{"formula": "InGaZnO₄", "sg": "R3m", "case": "-1.5% strain applied along the [11̄00] axis", "xc": "PBEsol", "remark": "doubtful", "static dielectric constant κ": 11.5}